Calculated properties

Calculations on a surface Al atom (bonded to 6 Ru and 3 Al, and to N of the adsorbate; 0.2 Å above the adsorbate-free surface's top heavy atom) beside intact adsorbed ZrCp(NMe2)3 on bare RuAl(110) (coverage 1.00 per nm²) with r2SCAN+rVV10 yield a shortest Al–Ru bond length of 2.61 Å, a maximum Al–Ru bond length of 2.67 Å, a shortest Al-Al bond distance of 2.97 Å, a d_max(Al–Al) of 2.99 Å and a bond length between surface Al and adsorbate N of 2.25 Å.